Calculated properties

Within HSE06 ΔSCF on r²SCAN+rVV10 geometries, a C atom (in C4FeO4; bonded to O and Fe; one of 4 alike) of the adsorbed product of the step Fe(CO)5 → Fe(CO)4* + CO on NH2/NH-terminated β-Si3N4(0001) with 6.0 NH2 nm⁻² and 6.0 NH nm⁻² (adsorbate coverage of 0.67 per nm²) (remark: not checked against measurements; the product may have lower forms; less sure, as electrons probably drifted into a level that the hole pulls down) is found to have a core-level C 1s binding-energy shift (relative to C bonded to O and Fe in gaseous Fe(CO)5, a mean over 5 such atoms) of -3.09 eV.
Cu on Al's site in alpha-Al2O3 [R-3c] (net spin 2 μB at charge 0 and 1 μB at charge -1) was studied in HISS (remark: the carrier changes its orbital on the way; such barriers missed their lab check, and real ones can be far lower), where its ΔEb for hole capture, q = -1 (classical, from potential energy curves along the configuration coordinate) equals 0.61 eV and its Marcus barrier for hole capture in charge state -1 equals 0.49 eV.
AlH(CH3)2(ads) on (Al,Co)-terminated CoAl(110) with CO(ads) already present at 6.6 nm⁻² (in-plane cell area 0.91 nm²) was studied in r²SCAN+rVV10//rev-vdW-DF2 (remark: the same calculation in rev-vdW-DF2 missed its lab check on clean surfaces; an adsorbed state may be short-lived; it may split as it lands; the slab's lower magnetic state isn't used), where its ΔE_ads relative to the clean surface (positive = weaker adsorption) equals 0.46 eV.
Within ωB97M-V/SMD//B3LYP-D4, Ge–Se bond cleavage in GeH2(OH)-SeGeH3 (a cluster model of GeSe) by H3PO4 in aqueous solution (3 additional explicit water molecules, 1 M etchant, direct pathway without adduct formation) (remark: this method missed its lab check) is found to have an electronic energy change on forming the reactant complex from the isolated reactants of -48.9 kJ mol⁻¹ and an electronic energy of the post-reactive complex measured from the reactants at infinite separation of -17.0 kJ mol⁻¹.